{"formula": "bare Ir(111)", "case": "band of the antisymmetric C-H stretch of CH3 bonded to C (4 modes per cell) at the reacting site after the step ZnEt* → Zn* + Et* (earlier: ZnEt2 dissociates at its bond to Et), 1.0 nm² cell", "xc": "r2SCAN+rVV10", "remark": "such values missed their lab check in r2SCAN+rVV10; noisy force constants; the product may have lower forms", "harmonic wavenumber of the band's lowest mode [cm-1]": 3010, "harmonic wavenumber of the band's highest mode [cm-1]": 3029}
{"formula": "Si(100)-(2×1), with one H on each dimer atom", "case": "band of the Si-H stretch of SiH bonded to three Si (5 modes per cell) at the reacting site before the step Si-H* + Hf(MeCp)2Me(OMe) → Si-Hf(MeCp)2(OMe)* + CH4, 1.2 nm² cell", "xc": "r2SCAN+rVV10", "harmonic wavenumber of the band's lowest mode [cm-1]": 2152, "harmonic wavenumber of the band's highest mode [cm-1]": 2161}
{"formula": "α-cristobalite SiO2(101) with 4.9 single silanols per nm²", "case": "band of the Si-O stretch of OH bonded to Si (2 modes per cell) at the reacting site after the step O-HfBr3* + NH3 → O-HfBr2(NH2)* + HBr (earlier: HfBr4 binds at O-H and loses Br as HBr), 1.6 nm² cell", "xc": "r2SCAN+rVV10", "remark": "such values missed their lab check in r2SCAN+rVV10; the product may have lower forms", "harmonic wavenumber of the band's lowest mode [cm-1]": 970, "harmonic wavenumber of the band's highest mode [cm-1]": 978}
{"formula": "InGaZnO4 (amorphous, surface OH: 6.9 nm⁻²)", "case": "band of the antisymmetric deformation of CH3 bonded to C (6 modes per cell) at the reacting site after the step O-H* + Si(OEt)4 → O-Si(OEt)3* + EtOH, A_cell = 1.2 nm²", "xc": "r2SCAN+rVV10", "remark": "such values missed their lab check in r2SCAN+rVV10; one small patch, and a learned potential made the glass; the product may have lower forms", "harmonic wavenumber of the band's lowest mode [cm-1]": 1464, "harmonic wavenumber of the band's highest mode [cm-1]": 1481}
{"formula": "β-phase Si3N4 (0001) surface with areal densities of 6.0 NH2/nm² and 6.0 NH/nm²", "case": "band of the Si-N stretch of NH2 bonded to Si (mixed with the motion of the slab's own bonds; 5 modes per cell) at the reacting site before the step Ru(dmbd)(CO)3 → Ru(dmbd)(CO)2* + CO (dmbd = 2,3-dimethylbutadiene), A_cell = 1.5 nm²", "xc": "r2SCAN+rVV10", "remark": "such values missed their lab check in r2SCAN+rVV10", "harmonic wavenumber of the band's lowest mode [cm-1]": 825, "harmonic wavenumber of the band's highest mode [cm-1]": 848, "harmonic wavenumber (as seen by a field normal to the surface) [cm-1]": 848, "harmonic wavenumber (as seen by a field parallel to the surface) [cm-1]": 831}
{"formula": "Ge(100)-(2×1) surface made up of H–Ge–Ge–SH dimers with all SH groups on one side of the row", "case": "band of the Ge-H stretch of GeH bonded to three Ge (4 modes per cell) at the reacting site before the step S-H* + HfCl4 → S-HfCl3* + HCl, A_cell = 1.3 nm²", "xc": "r2SCAN+rVV10", "harmonic wavenumber of the band's lowest mode [cm-1]": 2055, "harmonic wavenumber of the band's highest mode [cm-1]": 2080}
{"formula": "bare (0001)-oriented Ru", "case": "band of the antisymmetric deformation of CH3 bonded to three Ru (2 modes per cell) at the reacting site after the step InMe3 → InMe2* + Me*, A_cell = 1.0 nm²", "xc": "r2SCAN+rVV10", "remark": "such values missed their lab check in r2SCAN+rVV10; the product may have lower forms", "harmonic wavenumber of the band's lowest mode [cm-1]": 1309, "harmonic wavenumber of the band's highest mode [cm-1]": 1318}
{"formula": "pristine (010) face of beta-Ga2O3", "case": "band of the rock of CH3 bonded to Si (the highest in wavenumber of 3 such; 3 modes per cell) at the reacting site after the step SiMe3(NMe2) → SiMe3* + NMe2*, A_cell = 1.4 nm²", "xc": "r2SCAN+rVV10", "remark": "such values missed their lab check in r2SCAN+rVV10; the product may have lower forms", "harmonic wavenumber of the band's lowest mode [cm-1]": 840, "harmonic wavenumber of the band's highest mode [cm-1]": 858}